First-principles data

formula	space group	system	method	N(E) within ~0.4 eV of EF [states/eV per atom]
Y3Cu2In3	P31m	neutral In-on-Cu antisite defect, 24-atom simulation cell	HSE06 hybrid DFT	0.470